Calculated properties

Compound; Space group; Case; Functional; Remark; E_f [eV]
Ge6SSe4Te; P3m1; neutral S-on-Se antisite (site 1 of 4), 36-atom cell, from the pure elements; optB86b-vdW; doubtful: it includes the strain energy of another functional's geometry; -0.2
AuAlS2; P2/c; neutral Al-on-Au antisite, 32-atom cell, from the pure elements; SevenNet-l3i5 (machine-learned potential); -; -0.3
La2Rh3AuGa4; P-4m2; neutral O interstitial, 30-atom cell, from the pure elements; optB88-vdW; doubtful: it includes the strain energy of another functional's geometry; -3.2
Mo₃VTe₈; #25; neutral missing Te atom (Va_Te) (site 3 of 4), 24-atom supercell, elemental reference states; rVV10; -; 2.1
Ba₂AgO₆I; #148; neutral missing Ba atom (V_Ba), 40-atom supercell, elemental reference states; SevenNet-0 (machine-learned potential); -; 7.7
In5Ga3P6As2; Pm; neutral P vacancy (site 1 of 6), 32-atom cell, from the pure elements; HSE06; doubtful: it includes the strain energy of another functional's geometry; 2.5
Fe₈Zn; #139; neutral interstitial B (Bᵢ), Zn-rich environment, 27 atoms per supercell; r2SCAN; -; 1.0
Mg₄Rh₇As₆; #229; neutral missing As atom (V_As), 34-atom supercell, elemental reference states; PBEsol; -; 2.2
Mg₃Rh₃Ge; #166; neutral missing Ge atom (V_Ge), 28-atom supercell, elemental reference states; PET-OMAD-S (machine-learned potential); -; 3.5
MgCo2BiO6; R3; neutral Bi vacancy, 40-atom cell, from the pure elements; MS-PBEl; doubtful: it includes the strain energy of another functional's geometry; 3.8
Ca₂Pt₃InAl₄; #115; neutral missing Pt atom (V_Pt) (5-fold site), 30-atom supercell, elemental reference states; PBEsol; -; 3.2
NbPt7; C2/m; neutral Nb-on-Pt antisite (next to 12 Pt), 32-atom cell, Pt-rich; HSE06; doubtful: it includes the strain energy of another functional's geometry; 1.1
Sc₄InN₅; #166; neutral missing N atom (V_N) (site 3 of 3), 30-atom supercell, elemental reference states; PBEsol; -; 2.0
HfZr2PtTe8; P3m1; neutral Zr vacancy (site 2 of 2), 36-atom cell, from the pure elements; HSE06+D3(BJ); doubtful: it includes the strain energy of another functional's geometry; 6.0
BaRh₂B₂; #139; neutral B self-interstitial (Bᵢ), 25-atom supercell, elemental reference states; HSE06; doubtful: it includes the strain energy of another functional's geometry; 1.3
AuCu₅Sn₄Bi₂; #156; neutral missing Sn atom (V_Sn) (site 3 of 4), 36-atom supercell, elemental reference states; MACE-MPA-0 (machine-learned potential); -; 1.3